r²SCAN predicts that a neutral As-site vacancy (site 2 of 4) in In3Ga2AlAs6 [Pmm2] (24-atom cell) has a mean outward shift of the defect site's first shell of neighbours of -0.103 Å and a largest shift of a host atom of 0.544 Å. PBEsol predicts that IrSbTe [P213] has a volume of 21.7 Å³ per atom. PBEsol+DMFT gives the (0001) facet of Ti2VMo2 [R-3m] (4.5 Å film) a largest lasting moment of a d shell in the paramagnet of 0.248 μB, a largest instantaneous moment of a d shell of 1.825 μB and a mass enhancement of the quasiparticles of 1.215. MACE-MPA-0 (machine-learned potential) predicts that YGa3Al2 [P-3m1] has an elastic constant C44 of 26.51 GPa, a Poisson's ratio (Hill average) of 0.359, a longitudinal speed of sound in a polycrystal of 4.517 km/s, a transverse speed of sound in a polycrystal of 2.121 km/s and an elastic Debye temperature of 265.8 K. BLYP gives the (100) surface of Ba2CdP2 [Cmc21] (8.9 Å film) a calculated band gap of 0.84 eV. SOGGA gives BaCa2Sn [Cmcm] (remark: doubtful: it includes the strain energy of another functional's geometry) a formation energy of -0.47 eV per atom. r2SCAN+rVV10 gives a Cl-on-S substitution (site 1 of 5) in NaPS3 [P21/m] (1 in 24) a net spin moment of the cell of 1 μB and a largest spin moment on one atom of 0.211 μB. r2SCAN+rVV10 gives Tl2ReCl6 [Fm-3m] (remark: not the ground state) a calculated widest gap near the Fermi level of 1.485 eV and a calculated gap between filled and empty levels of 1.485 eV. r²SCAN gives the (100) facet of SrReO3 [C2/m] (12.3 Å film) a calculated band gap of 0.92 eV. HLE16 predicts that a Ti-on-Cd substitution in rock-salt CdS [Fm-3m] (1 in 27) (remark: doubtful: the moment doesn't fit the electron count, so bands are partly filled on this k-mesh) has a net spin moment of the cell of 1.662 μB and a largest spin moment on one atom of 1.498 μB. HSE06 gives a neutral Si antisite on the Cu site (next to 8 Cu and 2 Si) in CaCu11Si [P-1] (26-atom cell) a density of states within about 0.4 eV of the Fermi level of 0.248 states/eV per atom. mBEEF predicts that the (100) facet of Ni2CuAl [I4/mmm] (7.4 Å film) (remark: doubtful: it includes the strain energy of another functional's geometry) has a surface energy of 2.15 J/m². PBEsol+U predicts that a neutral Sn interstitial in BaVSnF6 [P1] (27-atom cell) has a net spin moment of the cell of 9.001 μB and a largest spin moment on one atom of 2.596 μB. GAM predicts that TaNb2Ir [P42/mmc] has a density of states within about 0.4 eV of the Fermi level of 0.721 states/eV per atom. r2SCAN+D3(BJ)-ATM gives a neutral Ir-site vacancy (13-fold site) in Ir3Ge [I4/mcm] (32-atom cell, Ir-rich) a formation energy of 1.44 eV. LDA gives Sc5O2 [C2/c] a density of states within about 0.4 eV of the Fermi level of 1.094 states/eV per atom. r2SCAN+D3(BJ) predicts that V3TeSe [Cmcm] has a mean distance from Se to its 5 nearest neighbours of 2.534 Å. As measured, InP (F-43m) has a band gap of 1.35 eV (cubic (-43m)). HSE12 predicts that zinc-blende InP [F-43m] has a calculated widest gap near the Fermi level of 1.674 eV and a calculated gap between filled and empty levels of 1.674 eV. PBEsol gives the (110) facet of CoB [Pnma] (3.9 Å film) a density of states within about 0.2 eV of the Fermi level of 0.794 states/eV per atom, a spin polarisation near the Fermi level of -19.62 % and a largest spin moment on one atom of 0.644 μB. PET-OMat-S (machine-learned potential) predicts that Nb8Mn [I4/mmm] has a lowest optical phonon at the zone centre (negative if imaginary) of 101.0 cm⁻¹. r2SCAN+rVV10 predicts that the (110) facet of IrNiCu2 [P4mm] (5.5 Å film) has a density of states within about 0.2 eV of the Fermi level of 1.174 states/eV per atom. r²SCAN predicts that the (110) surface of PtPd8As2 [C2/m] (3.8 Å film) has a mean distance to the nearest neighbour of 2.421 Å, a distance between the film's outermost nuclei of 3.086 Å and a shortest distance between two atoms of 2.341 Å. r2SCAN+rVV10 predicts that a neutral Ni-site vacancy (14-fold site) in Ru2CoNi2Al5 [P4mm] (40-atom cell) has a density of states within about 0.4 eV of the Fermi level of 0.417 states/eV per atom. PBEsol+D3(BJ) predicts that the (11-20) facet of ordered Mg0.25Hg0.75Te [R3m] (9.2 Å film) has an electron affinity of 3.88 eV.